Computed values

| Compound | System | Method | Remark | Mean energy of the second-lowest Zr d level in the conduction band (above the valence band edge) [eV] | Bottom of the second-lowest Zr d level in the conduction band (above the valence band edge) [eV] | Top of the second-lowest Zr d level in the conduction band (above the valence band edge) [eV] | Filling of the second-lowest Zr d level in the conduction band [%] | Share on Zr of the second-lowest Zr d level in the conduction band [%] |
|---|---|---|---|---|---|---|---|---|
| rutile GeO2 (P42/mnm) with Zr on 6.25% of the Ge sites (2.2×10²¹ cm⁻³) | periodic array of neutral dopants, at the undoped r2SCAN lattice, no spin-orbit coupling | LAK on r2SCAN geometries | not checked against measurements | 5.57 | 5.15 | 5.81 | 0.0 | 67 |